We ran transition-state theory on optB88-vdW//r2SCAN+rVV10 (no better than guessing on published processes) on the initial uptake of SiH2Cl2 with no inhibitor on Si0.5Ge0.5(100)-(2×1), with one Cl on each dimer atom versus amorphous Al2O3 with 7.2 OH per nm² (precursor at 10 Pa) (remark: r2SCAN+rVV10 missed its lab check on sticking probabilities; first steps on ideal surfaces, not a film's selectivity; one patch of a glass that a learned potential made; the limits are for a further step that takes 1 s or no time; the slab has a lower form; this approach missed its lab check on selectivity; uptake on Al2O3 may be too high; uptake on Cl-terminated SiGe may be too low) and found that its log10[r<sub>uptake</sub>(Cl-terminated SiGe)/r<sub>uptake</sub>(Al<sub>2</sub>O<sub>3</sub>)] at 400 °C (lower bound) is -25.2, its log10[r<sub>uptake</sub>(Cl-terminated SiGe)/r<sub>uptake</sub>(Al<sub>2</sub>O<sub>3</sub>)] at 500 °C (lower bound) is -24.0, its log10[r<sub>uptake</sub>(Cl-terminated SiGe)/r<sub>uptake</sub>(Al<sub>2</sub>O<sub>3</sub>)] at 600 °C (lower bound) is -22.9, its upper bound on log₁₀[r<sub>uptake</sub>(Cl-terminated SiGe)/r<sub>uptake</sub>(Al<sub>2</sub>O<sub>3</sub>)] at T = 400 °C is -11.7, its upper bound on log₁₀[r<sub>uptake</sub>(Cl-terminated SiGe)/r<sub>uptake</sub>(Al<sub>2</sub>O<sub>3</sub>)] at T = 500 °C is -10.5 and its upper bound on log₁₀[r<sub>uptake</sub>(Cl-terminated SiGe)/r<sub>uptake</sub>(Al<sub>2</sub>O<sub>3</sub>)] at T = 600 °C is -9.4. When fluorine substituting for oxygen in amorphous indium zinc oxide with In:Zn = 1:2 (at an O site originally bonded to Zn at 1.95 Å, Zn at 2.03 Å, In at 2.12 Å, In at 2.51 Å, Fermi level at the conduction band minimum, against ½F2 and ½O2) is calculated with DD-PBE0 (remark: a learned potential made the glass; not checked against measurements; one site in one model), the energy required to form the defect in charge state +1 is -1.23 eV and the energy required to form the defect in charge state -1 is 0.11 eV. We ran rev-vdW-DF2 on the HCOOH adsorption complex on fully NH-terminated TiN(111), the NH sitting in the following N layer positions (coverage 1.08 per nm², intact) (remark: not checked against measurements; an idealized termination) and found that its energy of adsorption, negative when adsorption is favorable is -0.49 eV. We ran r2SCAN+rVV10 on wurtzite GaN with Gd on 8.33% of the cation sites ((0001) film at -3% biaxial strain, one quasi-random Ga44Gd4N48 cell) and found that its volume per cation is 22.70 Å³, its ratio of lattice constants c/a is 1.696, its u<sub>avg</sub> (wurtzite internal parameter) is 0.3699 and its average in-plane normal stress, (σ<sub>1</sub> + σ<sub>2</sub>)/2, tension positive is -12.5 GPa. We ran HISS on P_In near the interface of Al<sub>2</sub>O<sub>3</sub> on InP(001) with In termination (0.9 Å into the InP from interface 1, the upper cation-terminated (001) face of InP against Al2O3, at a site bonded to 3 O + 2 P) (remark: one site in one model; a charge may be bound only by the small cell; the same calculation in HSE06 missed its lab check) and found that its effective correlation energy U_eff at charge state -1 is 0.67 eV. We ran r2SCAN meta-GGA on an O atom (bonded to 1 In, 2 Ga and 1 Zn; to 1 In and 2 Ga without the defect; 2.45 Å from the defect) at interstitial H (charge -1; as H on metal; nearest metals In at 1.8 Å, Ga at 2.1 Å, Ga at 2.6 Å, Ga at 2.8 Å and Ga at 2.8 Å) in a-InGaZnO<sub>4</sub> (cooling rate 3 K/ps) (remark: such values missed their lab check; a learned potential made the glass; usually not the lowest form at this charge; includes a lasting rearrangement of the glass) and found that its ¹⁷O QCC (C_Q) is 2.81 MHz and its quadrupole asymmetry parameter η is 0.29. When B on C's site in 3C-SiC [F-43m] (3C polytype, charge 0, spin 1/2, about C1 symmetry, nucleus: C with 4 Si at 1.88 to 1.90 Å, 3.12 Å from the atom with the most spin) is calculated with HSE06 hybrid DFT, the ¹³C Fermi contact term a is 12.6 MHz, the ¹³C anisotropic hyperfine parameter b (A∥ = a + 2b) is 6.61 MHz, the atomic spin population (Voronoi partitioning) is 0.060 electrons, the PAW-sphere s spin population of the atom is 0.003 electrons and the p contribution to the site's PAW-sphere spin magnetisation is 0.035 electrons. When gaseous CrO2(OH) (name: hydroxodioxochromium) is calculated with ωB97M-V//ωB97X-D3(BJ) (remark: spin-contaminated), the change in anion energy upon geometry optimization from the neutral structure is -0.45 eV. We ran RPBE//rev-vdW-DF2 on CH<sub>3</sub>NH* on Al/Ir-terminated IrAl(110) (remark: the same calculation in rev-vdW-DF2 missed its lab check) and found that its ΔE<sub>form</sub> with CH<sub>4</sub>, NH<sub>3</sub> and H<sub>2</sub> gases as the energy reference is 1.19 eV. We ran r2SCAN+rVV10 on Sb-doped monoclinic ZrO<sub>2</sub> (P21/c) with Sb on 12.5% of cation sites and charge-compensating vacancies on 3.12% of O sites (stress-free, one quasi-random Zr28Sb4O62 cell) and found that its effective CN of Sb is 4.2, its average bond length l<sub>av</sub> of Sb is 2.096 angstrom, its effective CN of Zr is 6.5, its average bond length l<sub>av</sub> of Zr is 2.134 angstrom, its effective CN of O is 3.3 and its average bond length l<sub>av</sub> of O is 2.135 angstrom. When layered hexagonal AlN co-doped with 8.33 cat% Zn and 8.33 cat% Si, held flat (clamped to the wurtzite phase's (0001) plane at +2% biaxial strain, one quasi-random Al40Zn4Si4N48 cell) is calculated with r2SCAN+rVV10, the effective CN of Al is 3.9, the average bond length l<sub>av</sub> of Al is 1.868 angstrom, the effective CN of Zn is 3.7, the average bond length l<sub>av</sub> of Zn is 1.947 angstrom, the effective CN of Si is 3.9 and the average bond length l<sub>av</sub> of Si is 1.777 angstrom. We ran LAK on r2SCAN geometries on an O atom (bonded to 1 In, 1 Ga and 2 Zn; 3.66 Å from the defect) at an O vacancy (charge +2; the missing O was bonded to 4 Zn; nearest metals Zn at 2.2 Å, Zn at 2.3 Å, Zn at 2.5 Å, Zn at 2.6 Å and Zn at 2.7 Å) in amorphous multicomponent oxide with In, Ga and Zn cations in a mole ratio of 1:3:6 (remark: such values missed their lab check; a learned potential made the glass) and found that its ¹⁷O QCC (C_Q) is 2.26 MHz.